DFT results

With PET-OMat-S (machine-learned potential), we obtain for HfZr3Ir2Ga6 (R3m) a bulk modulus K of 140 GPa.

Calculations on PtSiS (Pca21) with DFT (r2SCAN) yield a bulk modulus K of 156 GPa.

With DFT (PBEsol), we obtain for MgSnPAs (Cc) a bulk modulus K of 56 GPa.

Calculations on GaAl3N2P2 (Cm) with PET-OMAD-S (machine-learned potential) yield a bulk modulus K of 114 GPa.